Computed values

Ba$_{2}$NH(11$\bar{2}$0) (space group P$\bar{3}$m1), 9.6 Å thick layer | MS1 | EA: 1.0 eV
YGaN$_{2}$(11$\bar{2}$0) (space group P3m1), 3.5 Å thick layer | TM | EA: 2.2 eV
Ga$_{3}$Al$_{2}$PSb$_{4}$(11$\bar{2}$0) (space group R3m), 8.5 Å thick layer | DFT-r2SCAN | EA: 4.0 eV
Ca$_{2}$HgI$_{4}$ (space group R$\bar{3}$m), sheet, 2 layers thick | rVV10 | EA: 3.1 eV
Al5P3Sb2 (space group Imm2), (100) surface, 4.1 Å film | DFT (LDA) | EA: 3.9 eV
Ag2Ga2SSe3 (space group C2), (100) surface, 16.3 Å film | GAM | EA: 4.7 eV
BeCu$_{2}$Br$_{4}$(100) (space group I$\bar{4}$2m), 5.6 Å thick layer | sX-LDA | EA: 3.1 eV
Cs$_{3}$AuGe$_{4}$(100) (space group Pmmn), 17.8 Å thick layer | DFT-HSE06 | EA: 1.9 eV
GdZnAsO(100) (space group P4/nmm), 5.9 Å thick layer | DFT-r2SCAN | EA: 3.0 eV
In$_{2}$MnZr$_{2}$S$_{6}$(010) (space group C2/m), 5.4 Å thick layer | HISS (remark: not the ground state; doubtful) | EA: 4.5 eV
SnGeSTe (space group Pm), sheet, 2 layers | rVV10 (remark: doubtful) | EA: 4.8 eV
MnAs$_{2}$F$_{12}$ (space group P$\bar{1}$), sheet, layer number N = 1 | DFT-r2SCAN | EA: 5.2 eV
LaNiO$_{6}$I(11$\bar{2}$0) (space group P312), 10.4 Å thick layer | DFT-PBEsol | EA: 5.4 eV
KTlCdSnTe4 (space group I222), (010) surface, 16.8 Å film | DFT-HSE06 | EA: 4.0 eV
ScSe2, sheet | DFT-PBEsol | EA: 4.5 eV
Sc$_{2}$In$_{2}$GaN$_{5}$(010) (space group Immm), 4.6 Å thick layer | optB88-vdW | EA: 3.7 eV
Al5P4Sb (space group I-4), (100) surface, 8.8 Å film | HISS+SOC | EA: 4.4 eV
YHBrI, sheet | DFT (LDA) (remark: doubtful) | EA: 3.0 eV
Ag$_{2}$Cu$_{2}$TeO$_{6}$(010) (space group C2/m), 4.4 Å thick layer | DFT-r2SCAN (remark: not the ground state) | EA: 5.4 eV
In$_{4}$GaPAs$_{4}$(010) (space group Cm), 6.3 Å thick layer | DFT-PBEsol | EA: 4.6 eV
BaCuSb (space group P63/mmc), (11-20) surface, 4.5 Å film | N12-SX | EA: 2.0 eV
zinc tetracyanoborate, neutral carbon-site vacancy (V(C)) (site 1 of 2) in a sheet, 19-atom host supercell | DFT-r2SCAN (remark: doubtful) | EA: 5.5 eV
ZrTeS4, sheet | DFT-PBEsol | EA: 4.8 eV
CsHg2GaSe4 (space group I222), (100) surface, 13.3 Å film | DFT (LDA) | EA: 3.4 eV